Simulation summary

polar orthorhombic HfO2 with Ce substituting for 25% of the cations, no applied stress, one quasirandom Hf24Ce8O64 supercell, single-domain homogeneous reversal, Pbcm-mediated, O crossing from one side of the cation planes to the other | GGA-PBEsol (remark: the same calculation in r2SCAN+rVV10 missed its lab check; real films switch at far lower fields) | theoretical intrinsic coercivity from the steepest slope of the polarization-reversal path, forward: 15.2 MV/cm | Ec (intrinsic, max. path slope, backward): 14.8 MV/cm
gaseous GaMe2(PH3), name: dimethyl(phosphine)gallium | binary-encounter-Bethe (BEB) theory on Hartree-Fock orbitals with an ωB97M-V threshold (remark: not checked against measurements) | total electron impact ionisation cross-section at 50 eV: 14.1 Å² | total electron impact ionisation cross-section at 70 eV: 14.5 Å² | total electron impact ionisation cross-section at 100 eV: 13.8 Å² | total electron impact ionisation cross-section at 200 eV: 10.7 Å² | total electron impact ionisation cross-section at 500 eV: 6.27 Å² | total electron impact ionisation cross-section at 1000 eV: 3.84 Å²
InGaZnO4 (amorphous), O atom (bonded to 2 Ga and 1 Zn; 3.38 Å from the defect) at interstitial H (charge +1; as a hydroxyl; nearest metals Ga at 2.4 Å, In at 2.6 Å, Ga at 2.8 Å, Ga at 2.9 Å and Zn at 3.0 Å) | r²SCAN (remark: such values missed their lab check; a learned potential made the glass; includes a lasting rearrangement of the glass) | oxygen-17 quadrupolar coupling C_Q: 5.82 MHz | ηQ: 0.12
tetragonal (P42/nmc) HfO2 with Ce on 6.25% of the cation sites, stress-free, one quasi-random Hf30Ce2O64 cell | r2SCAN+rVV10 | Q_Bader(Ce), mean: 2.42 e | Q_Bader(Hf), mean: 2.74 e | Q_Bader(O), mean: -1.36 e
amorphous SiO2 with 4.1 OH/nm², reaction [C2H2N3]* + Ru(EtCp)2 → EtCp* + [C2H2N3]Ru(EtCp) (Ru(EtCp)2 = bis(ethylcyclopentadienyl)ruthenium) at a full inhibitor layer of 1,2,4-triazole (bound by triazole + OH* → C2H2N3* + H2O; 3.4 per nm²), surface cell area 1.45 nm², p = 10 Pa | transition-state theory on r2SCAN+rVV10 (remark: not checked against measurements; a higher saddle may lie on the way; from a constrained structure, not a true saddle; one patch of a glass that a learned potential made; the by-product is still bonded; the slab has a lower form; with estimated vibrations) | log10(k_−1/s⁻¹) for the reverse step at 250 °C: 1.2
vanadium(III) nitride (VN) (P-6m2), vacancy-mediated Cu diffusion, N-substitutional, in a pair with V_N, rich limits at Δμi = 0 or zero vacancy formation energy, whichever is reached first, without other compounds | PBEsol on r2SCAN geometries (remark: the same calculation in r2SCAN missed its lab check; an upper bound; diffusion in real samples may be far faster) | Ea for diffusion, equilibrium cv, V-rich: 3.34 eV | Ea for diffusion, equilibrium cv, N-rich: 6.09 eV
p(2×1)-O/Mo(110) (0.5 ML, threefold hollow), surface Mo atom (bonded to 2 O and 10 Mo, and to Br of the adsorbate; 1.1 Å below the adsorbate-free surface's top heavy atom) beside reacted HBr (split into Br (on Mo) and H (on Mo)), surface coverage 0.89 nm⁻² | RPBE ΔSCF on r2SCAN+rVV10 geometries (remark: other products may be lower) | Mo 3d5/2 BE (vs. EF, one-point calibration to experiment): 228.28 eV | Mo 3d5/2 BE shift from the substrate signal: 0.38 eV
amorphous In-Ga-Zn-O (In:Ga:Zn = 2:1:1), O atom (bonded to 3 In; 3.65 Å from the defect) at interstitial H (charge -1; as a hydroxyl; nearest metals Ga at 2.4 Å, Zn at 2.6 Å, Ga at 2.6 Å, Ga at 2.6 Å and In at 2.9 Å) | r²SCAN (remark: such values missed their lab check; a learned potential made the glass; the structure isn't a minimum in HSE06; metals trap two of the electrons, and in HSE06 such forms are almost never as stable as charge +1; includes a lasting rearrangement of the glass) | oxygen-17 quadrupolar coupling C_Q: 4.84 MHz | ηQ: 0.32
tetragonal (P42/nmc) phase of Hf0.5Zr0.5O2 doped with Gd on 12.5% of cation sites, with 3.12% of the O sites vacant for charge compensation, stress-free, Hf14Zr14Gd4O62 SQS supercell, one configuration | DFT-LDA (remark: the same calculation in r2SCAN+rVV10 missed its lab check; the tetragonal cell is distorted, and is tetragonal only on average; nearer to cubic than to tetragonal) | ΔE relative to the polar Pca2_1 phase: -40.3 meV per formula unit
dissociative electron capture by gaseous MnI(CO)4 to give Mn(CO)4⁻ and atomic iodine | B2GP-PLYP-D3(BJ)//ωB97X-D3(BJ) (remark: not checked against measurements; the double hybrid and the other functionals disagree) | thermochemical onset at 0 K: -0.52 eV
reaction dmap* → CH3N(CH2)CH2CH(CH3)O* + H* on Ni-terminated δ-Ni2Si(100) (axes b < a < c), dmap: 1-dimethylamino-2-propoxide | optB88-vdW//rev-vdW-DF2 (remark: not checked against measurements) | reaction energy with each species adsorbed separately: 0.51 eV
Si (Fd-3m), perfect screw dislocation, Burgers vector 1/2⟨110⟩, line along ⟨110⟩, core structure: glide set, reconstructed with a double period, dipole array with cores 19 Å apart | r²SCAN (remark: not checked against measurements) | dislocation core energy with the core cutoff radius set to b: 0.418 eV/Å | dislocation line energy (core + elastic): 0.927 eV/Å | Kb²/4π: 0.483 eV/Å | excess volume per unit length of dislocation line: 1.7 Å³/Å
CH3N(CH2)CH3 adsorbed on the Al/Co-terminated CoAl(110) surface | optB88-vdW//rev-vdW-DF2 (remark: the same calculation in rev-vdW-DF2 missed its lab check) | formation energy referenced to gas-phase CH4, NH3 and H2: 2.02 eV
Cu (111), bare, reaction C6H6N* + NH3 → aniline + NH2* at a full inhibitor layer of aniline (bound by aniline → C6H6N* + ½ H2; 5.4 per nm²), surface cell area 1.48 nm², p = 10 Pa | transition-state theory on optB88-vdW//r2SCAN+rVV10 (remark: r2SCAN+rVV10 missed its lab check on layers' densities and losses; the reference surface relaxed to a lower form) | Arrhenius activation energy for reaction from the adsorbed state (250 °C): 0.61 eV | log10[k(250 °C)/s⁻¹] for the adsorbed precursor state reacting: 8.4 | log10(k_−1/s⁻¹) for the reverse step at 250 °C: 4.2 | Ea for desorption of the gaseous product (Arrhenius, 250 °C): 0.63 eV | log10 of the first-order rate constant for desorption of the gaseous product in s⁻¹ at 250 °C: 11.5 | log10 of the fraction of impinging molecules that react at 250 °C: -9.2
dangling bond on twofold Si-coordinated N with H added near the Si3N4/Si(001) interface, at a depth of 0.7 Å in the Si from interface 1 | HSE (remark: one site in one model; a lower structure may be missing; includes a wider rearrangement of the stack; this method missed its lab check) | +2/0 CTL with respect to the VBM of Si: 0.06 eV
Al replacing Mo at the (211) twin in C11b-structured MoSi2, solute coverage of one atom per 0.85 nm² | RPBE (remark: not checked against measurements) | Rice-Wang change in work of separation per solute atom, solute at its most stable site on either fracture surface (negative if embrittling): -1.62 eV